{"compound": "rhombohedral Zr₃C (zirconium carbide)", "space_group": "R3̄c", "method": "LDA", "calculated energy gap [eV]": 0.00}
{"compound": "Tl2In3Br3I2", "space_group": "C2/m", "method": "PET-OMAD-S (machine-learned potential)", "V/N [Å^3/atom]": 36.7}
{"compound": "monoclinic ordered Au₂ZrSe₁.₅S₁.₅", "space_group": "Cm", "method": "r²SCAN", "formation energy [eV atom⁻¹]": -0.78}
{"compound": "tetragonal Y₃O₄I", "space_group": "P4/mmm", "method": "r²SCAN", "V/N [Å^3/atom]": 18.0}
{"compound": "tetragonal PdIrGe (palladium iridium germanide)", "space_group": "P4/nmm", "method": "HSE06", "calculated energy gap [eV]": 0.00}
{"compound": "VCrIr3Ni3", "space_group": "P-6m2", "method": "GGA-PBEsol", "lowest zone-center optical phonon frequency (negative if imaginary) [cm⁻¹]": 88.75}
{"compound": "tetragonal CuGa₂AsS₂", "space_group": "I4̄m2", "method": "r²SCAN", "maximum zone-centre vibrational frequency of the computational cell [cm⁻¹]": 349.4}
{"compound": "Ga2AlPSb2", "space_group": "Imm2", "method": "WC", "remark": "without LO-TO splitting", "highest Γ-point phonon frequency [cm⁻¹]": 389}
{"compound": "rhombohedral Lu₂BiSbO₆", "space_group": "R3", "system": "(0001) in-plane biaxial strain of +1%, no out-of-plane cell relaxation", "method": "HSE06", "calculated energy gap [eV]": 4.07}
{"compound": "monoclinic Pd₅PtAg₂ intermetallic", "space_group": "P2/m", "method": "r²SCAN", "V/N [Å^3/atom]": 15.4}
{"compound": "orthorhombic V₉Ti₂Re intermetallic", "space_group": "Cmmm", "method": "PET-OMat-S (machine-learned potential)", "GH [GPa]": 22.02, "Young's modulus (Voigt–Reuss–Hill average) [GPa]": 63.18, "maximum zone-centre vibrational frequency of the computational cell [cm⁻¹]": 262.9, "V₃Re–V₃Ti mixing energy (P4/mmm endmembers as reference) [meV/atom]": -3.371, "VRH Poisson's ratio": 0.435, "polycrystalline longitudinal sound velocity [km s⁻¹]": 5.119}
{"compound": "trigonal HfSSe", "space_group": "P3m1", "system": "P = 2 GPa", "method": "PET-OMat-S+D3(BJ) (machine-learned potential)", "V/N [Å^3/atom]": 21.8}
{"compound": "TiAl3-type Pd₃In", "system": "under biaxial strain of +1% in the (110) plane", "method": "r²SCAN", "mean density of states in a window of roughly ±0.2 eV centred on EF [states/eV per atom]": 0.377, "average electron speed at the Fermi level [10⁵ m/s]": 7.027, "E_strained − E_unstrained [meV/atom]": 2.066, "mean in-plane stress σ∥ (positive = tensile) [GPa]": 2.024}
{"compound": "Na2LiInBr2Cl4", "space_group": "P1", "method": "GGA-PBEsol", "calculated energy gap [eV]": 3.37}
{"compound": "tetragonal Pd₂CuIn intermetallic", "space_group": "P4/mmm", "method": "PET-OMat-S (machine-learned potential)", "lowest zone-center optical phonon frequency (negative if imaginary) [cm⁻¹]": 102.8}
{"compound": "pyrite-type RuS₂", "space_group": "Pa3̄", "system": "P = 6 GPa", "method": "PBE0", "calculated energy gap [eV]": 2.51, "expt.": "RuS2 (Pa-3) at ambient pressure: band gap = 1.4 eV"}
{"compound": "monoclinic Cu₂HgSiSSe₃", "space_group": "Cm", "method": "GGA-PBEsol", "GH [GPa]": 26.14, "Young's modulus (Voigt–Reuss–Hill average) [GPa]": 69.99, "VRH Poisson's ratio": 0.339, "polycrystalline longitudinal sound velocity [km s⁻¹]": 4.182, "aggregate shear-wave velocity VS [km s⁻¹]": 2.066, "Debye temperature from elastic wave velocities [K]": 249.6}
{"compound": "monoclinic K₂Na₂SnO₄ (potassium sodium tin oxide)", "space_group": "C2/m", "method": "r2SCAN50", "calculated direct band gap [eV]": 5.729}
{"compound": "trigonal KGaO₂ (potassium gallium oxide)", "space_group": "P3̄m1", "method": "r²SCAN", "formation energy [eV atom⁻¹]": -1.89}
{"compound": "triclinic AuAsS₂", "space_group": "P1̄", "method": "r²SCAN", "formation energy [eV atom⁻¹]": -0.08}
{"compound": "tetragonal LaCuAl₃ intermetallic", "space_group": "I4mm", "method": "HISS", "lowest zone-center optical phonon frequency (negative if imaginary) [cm⁻¹]": 114.3}
{"compound": "trigonal In₂Ga₃AlP₆ (indium gallium aluminum phosphide)", "space_group": "P3m1", "method": "PET-MAD-S 1.6 (machine-learned potential)", "GH [GPa]": 41.13, "Young's modulus (Voigt–Reuss–Hill average) [GPa]": 104.1, "c11 [GPa]": 131.8, "c12 [GPa]": 51.21, "c13 [GPa]": 33.59, "c33 [GPa]": 165.6}
{"compound": "trigonal Cu₂ZrAs₂ (copper zirconium arsenide)", "space_group": "P3̄m1", "method": "r2SCAN+D3(BJ)+SOC", "formation energy [eV atom⁻¹]": -0.59}
{"compound": "monoclinic ZnSnSb₂ (zinc tin antimonide)", "space_group": "Cm", "method": "HSE06", "calculated energy gap [eV]": 0.00, "expt.": "ZnSnSb2 (phase not stated): band gap = 0.4 eV (298 K)"}
{"compound": "anti-ThCr2Si2-type Er₂BiO₂", "method": "HSE06", "V/N [Å^3/atom]": 19.8}
{"compound": "tetragonal LaPd₄Zn₂ intermetallic", "space_group": "I4/mmm", "method": "r²SCAN", "electron-phonon resistivity at 300 K [micro-ohm cm]": 13.3}
{"compound": "trigonal MgCdZnO₃ (magnesium cadmium zinc oxide)", "space_group": "P3m1", "system": "under biaxial strain of -0.5% in the (0001) plane", "method": "HSE06", "calculated direct band gap [eV]": 1.853}
{"compound": "monoclinic PdAg₄Sn intermetallic", "space_group": "C2/m", "method": "GGA-PBEsol", "V/N [Å^3/atom]": 17.1}
{"compound": "rhombohedral ordered PbGeS₀.₅Te₁.₅", "space_group": "R3m", "method": "LDA", "electron effective mass [m₀]": 0.21}
{"compound": "orthorhombic ordered Sc₀.₂₅Al₀.₇₅N", "space_group": "Amm2", "system": "under biaxial strain of +2% in the (010) plane", "method": "r²SCAN", "V/N [Å^3/atom]": 11.7}
{"compound": "hexagonal Au₅Al intermetallic", "space_group": "P6̄2m", "method": "r²SCAN", "V/N [Å^3/atom]": 17.0}
{"compound": "trigonal Ca₂Au₂PBi", "space_group": "P3m1", "system": "P = 4 GPa", "method": "r²SCAN", "lowest zone-center optical phonon frequency (negative if imaginary) [cm⁻¹]": 50.42}